Mo2W2S7Se (P3m1) by r²SCAN+D3(BJ) -> V/N 18 Å^3/atom
ZnCu3Sc2Mg2 (P-4m2) by PET-OMat-S (machine-learned potential) -> isotropic shear modulus μ (Hill approximation) 32.89 GPa, E_VRH 85.96 GPa, elastic constant C11 129.8 GPa, elastic constant C12 29.81 GPa, elastic constant C13 62.45 GPa, elastic constant C33 97.59 GPa
Al2PAs (P3m1) by optB86b-vdW -> V/N 22 Å^3/atom
PbAg2SiS2Se2 (C2) by PET-MAD-S 1.6 (machine-learned potential) -> frequency of the lowest Γ-point optical mode (negative values denote imaginary frequencies) 28.79 1/cm
Zn2CdBe3S6 (P3m1) by r2SCAN -> enthalpy of formation -1.0 eV atom⁻¹
Sn2Cd2S3Se (R3m) by PBEsol -> isotropic shear modulus μ (Hill approximation) 28.47 GPa, E_VRH 75.15 GPa, elastic constant C11 106.5 GPa, elastic constant C12 50.62 GPa, elastic constant C13 53.93 GPa, elastic constant C33 95.49 GPa
SnZrHfTe6 (P3m1) by r²SCAN+rVV10 -> DOS within ~0.2 eV of EF 0.213 states/eV per atom
AlGaIn2Sb4 (Pm) by TASK -> me* 0.06 mₑ
SnNi2Co2Y (Cmmm) by r2SCAN -> DOS within ~0.4 eV of EF 0.775 states/eV per atom, spin polarization P close to the Fermi level -32.41 %, Γ-point frequency of the computational cell's topmost phonon branch 302.2 1/cm, maximum local spin moment 1.818 μB, energy of mixing ΔE_mix (reference states: YNi4Sn and YCo4Sn, both in space group Cmmm) 60.30 meV per atom
AgMoHf2 (P4/mmm) by LDA -> frequency of the lowest Γ-point optical mode (negative values denote imaginary frequencies) 82.46 1/cm
Ag2SnH6 (P-3m1) by r2SCAN -> enthalpy of formation 0.5 eV atom⁻¹
Zr3YN4 (Cmmm) by r2SCAN -> unit-cell parameter a 6.593 Å, b lattice parameter 9.302 Å, c-axis length 3.282 Å, density 6.907 g cm⁻³, average nearest-neighbour interatomic distance 2.299 Å